First-principles data

NiCu2Mn2O6 (R3) by GGA-PBEsol → mass density 6.144 g/cm^3, mean nearest-neighbour distance 1.953 Å, unit-cell edge length a 4.937 Å, unit-cell parameter c 15.05 Å, avg. NN distance at the Cu site (11 neighbors) 2.439 Å
cubic InMn4Zr (F-43m), spins tetrahedral by r2SCAN meta-GGA (remark: doubtful) → volume 16 Å³ per atom
monoclinic Cd4Mg2S3Se2Te (Cm), +5.4% shear strain between [100] and [010] by r2SCAN meta-GGA → effective mass of electrons 0.16 m0
tetragonal ordered Al0.8Ga0.2P (I-4), on the lattice of Al4GaAs5 by PET-MAD-S 1.6 (machine-learned potential) → GH 43.32 GPa, Young's modulus E in the Hill approximation 101.6 GPa, elastic stiffness constant C11 101.9 GPa, elastic stiffness constant C12 22.63 GPa, elastic stiffness constant C13 30.51 GPa, elastic stiffness constant C33 94.23 GPa
rhombohedral Ni7W6 (R-3m) by PET-OMat-S (machine-learned potential) → elastic stiffness constant C44 97.07 GPa, VRH Poisson's ratio 0.313, speed of sound (longitudinal, polycrystalline) 5.171 km/s, polycrystalline shear wave velocity 2.700 km/s, θD^el 382.8 K
rhombohedral AgBr3 (R-3m) by optB88-vdW → volume 31 Å³ per atom
Ca2IrZnC (P4/mmm), at 15 GPa by r2SCAN meta-GGA → ΔV/V -14.32 %
orthorhombic AuOSY (Cmme), +1% biaxial strain in the (001) plane by HSE06 hybrid DFT → computed min. direct gap 1.235 eV, strain energy 1.630 meV/atom, avg. in-plane stress (+ = tension) 1.567 GPa
monoclinic Cr2Fe5Pd3 (P2/m) by optB86b-vdW (remark: doubtful) → mean density of states in a window of roughly ±0.2 eV centred on EF 1.019 states/eV per atom, spin polarization around the Fermi energy -20.48 %, max. atomic spin moment ms 2.773 Bohr magnetons
orthorhombic Cu6Ni (Fmmm) by EV93 → mean density of states in a window of roughly ±0.2 eV centred on EF 0.426 states/eV per atom
monoclinic AgCdRbS2 (P2/c) by r2SCAN meta-GGA → effective mass of electrons 0.37 m0
AgMgInTe3 (Cm) by HSE06 hybrid DFT → computed E_gap 1.2 eV